Simulation summary

Task: estimate the HSE06 result for KNbO3 (R3).
Answer: calculated band gap 4.79 eV

Task: estimate the HSE06 result for Mg4ZnO5 (I4/mmm).
Answer: calculated band gap 4.65 eV